Calculated properties

Crystal, Space group, Theory, Result
beryllium selenide, "P4/nmm, no. 129", r2SCAN+rVV10, "occupation n_4p per Se atom 4.3; selenium 4p band centre (filled states only, valence band top at zero) -2.58 eV"
Ca2MgBi2, "P21/c, no. 14", r2SCAN+rVV10, "occupation n_6s per Bi atom 1.8; bismuth 6s band centre (filled states only, valence band top at zero) -10.57 eV; occupation n_6p per Bi atom 4.9; bismuth 6p band centre (filled states only, valence band top at zero) -1.96 eV"
DyRuB2, "Pnma, no. 62", r2SCAN meta-GGA, occupation n_5d per Dy atom 2.1; centre of gravity of the occupied Dy 5d states with respect to the Fermi energy -2.86 eV; occupation n_4d per Ru atom 7.1; centre of gravity of the occupied Ru 4d states with respect to the Fermi energy -2.79 eV; occupation n_2p per B atom 2.4; centre of gravity of the occupied B 2p states with respect to the Fermi energy -3.92 eV
Ba6Ga2I3Br, "C2/m, no. 12", r2SCAN+rVV10, occupation n_5p per I atom 5.7; centre of gravity of the occupied I 5p states with respect to the Fermi energy -5.04 eV; occupation n_4p per Br atom 5.8; centre of gravity of the occupied Br 4p states with respect to the Fermi energy -5.76 eV
BaPd3P2, "C2/m, no. 12", r2SCAN meta-GGA, occupation n_5p per Ba atom 6.0; centre of gravity of the occupied Ba 5p states with respect to the Fermi energy -13.47 eV; occupation n_4d per Pd atom 9.3; centre of gravity of the occupied Pd 4d states with respect to the Fermi energy -3.38 eV; occupation n_3p per P atom 3.8; centre of gravity of the occupied P 3p states with respect to the Fermi energy -4.12 eV
indium(I) tetrafluoroborate, "Pnma, no. 62", r2SCAN meta-GGA, "occupation n_5s per In atom 1.9; indium 5s band centre (filled states only, valence band top at zero) -0.54 eV; occupation n_5p per In atom 0.3; indium 5p band centre (filled states only, valence band top at zero) -4.61 eV; occupation n_2p per B atom 0.8; boron 2p band centre (filled states only, valence band top at zero) -6.67 eV"
Bi2CuF12, P-1, r2SCAN+U+rVV10, "occupation n_6s per Bi atom 0.9; bismuth 6s band centre (filled states only, valence band top at zero) -8.65 eV; occupation n_6p per Bi atom 0.8; bismuth 6p band centre (filled states only, valence band top at zero) -4.01 eV; occupation n_3d per Cu atom 9.0; copper 3d band centre (filled states only, valence band top at zero) -2.74 eV"
Na3LiU2Te6, "C2/m, no. 12", r2SCAN+rVV10, "occupation n_6d per U atom 2.4; occupation n_5f per U atom 3.0; uranium 5f band centre (filled states only, valence band top at zero) -0.67 eV; occupation n_5s per Te atom 1.7; tellurium 5s band centre (filled states only, valence band top at zero) -10.44 eV; occupation n_5p per Te atom 4.6"